{"formula": "normal spinel magnesium aluminate", "case": "Gd_Al center", "xc": "DD-RSH-CAM", "minimum Gd–O interatomic distance in charge state -2 [Å]": 2.26, "off-center displacement of Gd (charge state -2) [Å]": 0.25}
{"formula": "ceria (CeO2)", "case": "Gd_Ce center", "xc": "HSE06", "minimum Gd–O interatomic distance in charge state +3 [Å]": 2.22, "off-center displacement of Gd (charge state +3) [Å]": 0.41, "minimum Gd–O interatomic distance in charge state +2 [Å]": 2.23, "off-center displacement of Gd (charge state +2) [Å]": 0.37, "minimum Gd–O interatomic distance in charge state +1 [Å]": 2.27, "off-center displacement of Gd (charge state +1) [Å]": 0.28}